Calculated properties

Task: estimate the HSEsol result for Mg11Cd6Zn12GeSe30 [No. 1].
Answer: formation enthalpy -0.99 eV atom⁻¹

Q: What does r²SCAN give for PdPt2Ag12Au21 [No. 164]?
A: The formation enthalpy is -0.05 eV atom⁻¹.

Task: estimate the r²SCAN result for Ba2ZrSe2S2 [No. 139].
Answer: formation enthalpy -2.20 eV atom⁻¹

Q: What does r²SCAN give for BaPbAl4O2(BO3)4 [P-1]?
A: The formation enthalpy is -2.84 eV atom⁻¹.

Task: estimate the r2SCAN+rVV10 result for ordered NbPtIn0.75Ga0.25 [No. 121].
Answer: formation enthalpy -0.57 eV atom⁻¹

Task: estimate the r²SCAN result for Li31MnO8SCl15 [Cm].
Answer: formation enthalpy -1.98 eV atom⁻¹

Task: estimate the r2SCAN+rVV10 result for SrBi2O4 [No. 11].
Answer: formation enthalpy -1.83 eV atom⁻¹

Q: What does r²SCAN give for CrP2 [Cmc21]?
A: The formation enthalpy is -0.33 eV atom⁻¹.

Task: estimate the r²SCAN result for HfAl8C7 [No. 160].
Answer: formation enthalpy -0.23 eV atom⁻¹

Task: estimate the r2SCAN+U result for Mn35Sb2O40 [No. 2].
Answer: formation enthalpy -1.91 eV atom⁻¹

Task: estimate the r2SCAN+rVV10 result for LiBa3BiTe2 [Cmce].
Answer: formation enthalpy -1.60 eV atom⁻¹

Q: What does r²SCAN give for Ta11ReGe24 [C222]?
A: The formation enthalpy is -0.15 eV atom⁻¹.

Task: estimate the r²SCAN result for NaY2S3 [C2/m].
Answer: formation enthalpy -2.18 eV atom⁻¹

Q: What does r²SCAN give for Nb2Cu [No. 69]?
A: The formation enthalpy is 0.03 eV atom⁻¹.

Task: estimate the r2SCAN+rVV10 result for NaMg2AlTe4 [I-42m].
Answer: formation enthalpy -0.90 eV atom⁻¹

Q: What does GGA-PBEsol give for CaCdNb2O7 [No. 46]?
A: The formation enthalpy is -2.58 eV atom⁻¹.

Q: What does r²SCAN give for Ti4Pt2B9 [No. 156] (treated as non-magnetic)?
A: The formation enthalpy is -0.88 eV atom⁻¹.

Task: estimate the r²SCAN result for KHf8C2N8 [No. 10].
Answer: formation enthalpy -1.64 eV atom⁻¹

Q: What does HSE give for SrPbSi5N8 [No. 31]?
A: The formation enthalpy is -1.05 eV atom⁻¹.

Q: What does r2SCAN+rVV10 give for Nowotny–Juza LiMgAs?
A: The formation enthalpy is -0.89 eV atom⁻¹.

Q: What does r2SCAN+rVV10 give for Te2S [No. 5]?
A: The formation enthalpy is 0.02 eV atom⁻¹.

Task: estimate the r²SCAN result for Mg8TiHg5Zn2 [No. 25].
Answer: formation enthalpy -0.13 eV atom⁻¹

Task: estimate the r²SCAN result for SiTe2 [I-42d].
Answer: formation enthalpy -0.07 eV atom⁻¹

Task: estimate the r²SCAN result for ScAlW3O12 [No. 198].
Answer: formation enthalpy -2.67 eV atom⁻¹

Task: estimate the r²SCAN result for Mg5Zn2O7 [No. 59].
Answer: formation enthalpy -2.56 eV atom⁻¹

Task: estimate the r²SCAN result for AlSi6 [No. 164].
Answer: formation enthalpy 0.10 eV atom⁻¹

Task: estimate the HSE result for CaLaAlSiN4 [No. 29].
Answer: formation enthalpy -1.29 eV atom⁻¹

Q: What does HSE give for SrMn2F6 [P-31m]?
A: The formation enthalpy is -3.29 eV atom⁻¹.

Task: estimate the HSE result for LaBiIn2O6 [Pmn21].
Answer: formation enthalpy -1.95 eV atom⁻¹

Q: What does r²SCAN give for SrAl4SnO2(BO3)4 [No. 2]?
A: The formation enthalpy is -2.80 eV atom⁻¹.

Q: What does r2SCAN+D4 give for Lu8Hf3Se18 [No. 5]?
A: The formation enthalpy is -1.89 eV atom⁻¹.

Q: What does r2SCAN+U give for Ca7LaCr7SiO32 [No. 23]?
A: The formation enthalpy is -2.53 eV atom⁻¹.